DFT results

[PET-MAD-S 1.6 (machine-learned potential)] Al5P3AsSb in R3m: mean atomic volume = 22.6 Å^3/atom
[PBEsol] NiRu3Co4 in C222: mean atomic volume = 11.4 Å^3/atom